Simulation summary

AgZnTe2 (space group #39) by BEEF-vdW => electronic density of states near the Fermi level (within about 0.4 eV) 0.579 states/eV per atom
La6Zn4CdSi (space group #65) by r²SCAN => electronic density of states near the Fermi level (within about 0.4 eV) 0.833 states/eV per atom, G_VRH 25.34 GPa, polycrystalline Young's modulus (Hill) 65.27 GPa, polycrystalline Poisson's ratio ν (Hill average) 0.288, aggregate compressional wave velocity VP 3.661 km s⁻¹, isotropic aggregate VS 1.999 km s⁻¹
Rh2AlIn (space group P-3m1) by r²SCAN-L => electronic density of states near the Fermi level (within about 0.4 eV) 0.417 states/eV per atom
Zr7C3N4 (space group #166) by WC => electronic density of states near the Fermi level (within about 0.4 eV) 0.272 states/eV per atom
CoNi2O4 spinel (space group #227) by GGA-PBEsol (remark: doubtful) => electronic density of states near the Fermi level (within about 0.4 eV) 0.401 states/eV per atom, spin polarization P close to the Fermi level -80.65 %, maximum site-projected spin moment 2.303 μ_B
Nb3W6Ta2Mo (space group #71), at 1.5 gigapascals by optB86b-vdW => electronic density of states near the Fermi level (within about 0.4 eV) 0.578 states/eV per atom
TiPdGe (space group #62) by GGA-PBEsol => electronic density of states near the Fermi level (within about 0.4 eV) 0.468 states/eV per atom, G_VRH 78.00 GPa, polycrystalline Young's modulus (Hill) 202.9 GPa, polycrystalline Poisson's ratio ν (Hill average) 0.301, aggregate compressional wave velocity VP 5.753 km s⁻¹, isotropic aggregate VS 3.070 km s⁻¹
Au8Zn2Sn (space group #12) by LDA => electronic density of states near the Fermi level (within about 0.4 eV) 0.281 states/eV per atom
IrO2 (space group #205), +3% (001) biaxial strain, out-of-plane dimension fixed by mBEEF => electronic density of states near the Fermi level (within about 0.4 eV) 0.658 states/eV per atom
W16AgAu (space group C2/m) by GGA-PBEsol => electronic density of states near the Fermi level (within about 0.4 eV) 0.711 states/eV per atom, G_VRH 97.55 GPa, polycrystalline Young's modulus (Hill) 263.3 GPa, polycrystalline Poisson's ratio ν (Hill average) 0.349, aggregate compressional wave velocity VP 4.727 km s⁻¹, isotropic aggregate VS 2.274 km s⁻¹
CoZr4N5 (space group I4/m), no spin by rev-vdW-DF2 => electronic density of states near the Fermi level (within about 0.4 eV) 0.612 states/eV per atom
Ti2NbMoS8 (space group #25), +2% strain along [100], no Poisson relaxation by r²SCAN+rVV10 => electronic density of states near the Fermi level (within about 0.4 eV) 0.391 states/eV per atom, energy difference ΔE with respect to the unstrained lattice 3.800 meV atom⁻¹, uniaxial stress (tension positive) 3.500 GPa
PtNi3Si4 (space group Cmc21), +2.25% shear strain between [100] and [010] by GGA-PBEsol => electronic density of states near the Fermi level (within about 0.4 eV) 0.287 states/eV per atom, energy difference ΔE with respect to the unstrained lattice 2.202 meV atom⁻¹, shear stress τ 2.500 GPa
PdPt3Si4 (space group #2), uniaxial strain ∥ [100]: -1.5% by r²SCAN => electronic density of states near the Fermi level (within about 0.4 eV) 0.234 states/eV per atom, energy difference ΔE with respect to the unstrained lattice 2.109 meV atom⁻¹, uniaxial stress (tension positive) -2.990 GPa
Ti5Ir6Al (space group #71) by GGA-PBEsol => electronic density of states near the Fermi level (within about 0.4 eV) 0.639 states/eV per atom, G_VRH 105.8 GPa, polycrystalline Young's modulus (Hill) 278.2 GPa, polycrystalline Poisson's ratio ν (Hill average) 0.314, aggregate compressional wave velocity VP 5.348 km s⁻¹, isotropic aggregate VS 2.785 km s⁻¹
Sc2Ni9Ga (space group #123), under biaxial strain of -2.4% in the (001) plane by GGA-PBEsol => electronic density of states near the Fermi level (within about 0.4 eV) 0.980 states/eV per atom, spin polarization P close to the Fermi level -17.85 %, maximum site-projected spin moment 0.269 μ_B, energy difference ΔE with respect to the unstrained lattice 9.349 meV atom⁻¹, mean in-plane normal stress in the tension-positive convention -5.266 GPa
NbW3S7Te (space group #156) by r²SCAN+D3(BJ) => electronic density of states near the Fermi level (within about 0.4 eV) 0.212 states/eV per atom
NiIn5 (space group #51) by LDA => electronic density of states near the Fermi level (within about 0.4 eV) 0.428 states/eV per atom
Fe2Pt3Ni7 (space group C2/m) by HSE => electronic density of states near the Fermi level (within about 0.4 eV) 0.215 states/eV per atom, spin polarization P close to the Fermi level -22.02 %, maximum site-projected spin moment 3.602 μ_B
Ir4Rh4Zn4Al3Ge (space group #111) by HSE => electronic density of states near the Fermi level (within about 0.4 eV) 0.188 states/eV per atom
Ti4RuNiAl6 (space group #44) by HSE => electronic density of states near the Fermi level (within about 0.4 eV) 0.475 states/eV per atom
W (space group I4/mmm) by r²SCAN => electronic density of states near the Fermi level (within about 0.4 eV) 0.653 states/eV per atom
W2Pt2AlCu (space group P21/m), -3% biaxial strain in the (001) plane, other dimensions held by r²SCAN => electronic density of states near the Fermi level (within about 0.4 eV) 0.451 states/eV per atom, energy difference ΔE with respect to the unstrained lattice 49.73 meV atom⁻¹, mean in-plane normal stress in the tension-positive convention -19.67 GPa
Hf4Pd4BiSb3 (space group #42), same cell size and shape as Hf4Ni4BiSb3 by r²SCAN+rVV10 => electronic density of states near the Fermi level (within about 0.4 eV) 0.615 states/eV per atom